First-principles data

Task: estimate the r2SCAN result for a neutral missing gallium atom in orthorhombic perovskite GaYO<sub>3</sub> (Ga-rich regime).
Answer: energy of formation 9.33 eV

Task: estimate the r2SCAN result for the (1 0 1) surface of CF-type monocalcium aluminate (O (out of AlO) termination above a half-occupied layer of O, Al (out of AlO) and Ca, from the bulk band edges).
Answer: valence band maximum below the vacuum level 7.75 eV

Q: What does r2SCAN with HSE06 band edges give for a missing sulfur atom in InHg<sub>2</sub>CuS<sub>4</sub> in Pmn2<sub>1</sub> (2a position (0, 0.16, 0.65), optimal growth conditions for forming this defect) (remark: further charges may be stable)?
A: The formation energy ΔE<sub>f</sub> with the Fermi level at the center of the bandgap is 1.16 eV.

Task: estimate the r2SCAN+rVV10 with HSE06 band edges result for an antimony-for-germanium substitution in K<sub>4</sub>GeSe<sub>4</sub> in P-43n (Wyckoff position 6c at (0.25, 0.5, 0)).
Answer: no. of unpaired e⁻ (charge +1) 0.00, no. of unpaired e⁻ (charge 0) 1 and no. of unpaired e⁻ (charge -1) 0.00

Q: What does r2SCAN give for the (001) surface of FeCuSb in P4/nmm (ending in Sb over Cu)?
A: The site-projected magnetic moment of the outermost Fe atoms is 2.86 μB.

Task: estimate the r2SCAN with HSE06 band edges result for Se vacancy in Cu3POSe3 in Cm (site 2a at 1.0 0 0.36, in the growth that favours it most) (remark: further charges may be stable).
Answer: formation energy in the 0 charge state with the Fermi level at the valence band maximum 1.38 eV

Q: What does r2SCAN give for Ni3Sn(PO4)4 in Pm?
A: The magnetic moment per atom is 0.00 Bohr magnetons per atom.

Q: What does r2SCAN with HSE06 band edges give for hydrogen at an interstitial site in Dy<sub>2</sub>OS<sub>2</sub> in P2<sub>1</sub>/c (remark: 4f levels left out)?
A: The (+1/-1) transition level above the valence band is 1.92 eV and the (+1/-1) transition level below the conduction band is 1.63 eV.